Calculated properties

formula; space group; system; method; remark; result
MgZn2Te3; P3m1; -; GW (G0W0@PBEsol); -; calculated lowest direct band-gap energy E_dir 2.253 eV
Sn5MgO6; P4mm; biaxially strained by +1.6% in the (001) plane, cell otherwise fixed; r2SCAN+D3(BJ); -; average electron effective mass 0.39 mₑ
SnSi7; P-43m; +0.5% biaxial strain in the (001) plane; AM05; -; V/N 21.8 Å³ per atom
WMnO4; Cmmm; -; SevenNet-l3i5 (machine-learned potential); -; "polycrystalline shear modulus in the Voigt-Reuss-Hill approximation 62.52 GPa; Young's modulus (Voigt–Reuss–Hill average) 161.6 GPa"
Cr3Ru3AsP2; Amm2; -; GGA-PBE; -; E_form -0.31 eV/atom
NaCl-type ScS; -; -; GGA-PBEsol; -; "density of states within about 0.2 eV of the Fermi energy 0.505 states/eV per atom; average band velocity magnitude at E_F 7.530 10⁵ m/s; polycrystalline shear modulus in the Voigt-Reuss-Hill approximation 59.09 GPa; Young's modulus (Voigt–Reuss–Hill average) 150.7 GPa; second-order elastic constant C11 273.3 GPa; second-order elastic constant C12 31.01 GPa"
InB5N3P3; Amm2; -; DFT-LDA; doubtful: it includes the strain energy of another functional's geometry; E_form -0.12 eV/atom
LaCeB8C4; I4/mmm; -; PET-OMat-S (machine-learned potential); -; softest optical mode frequency at q = 0 (negative if unstable) -110.9 cm⁻¹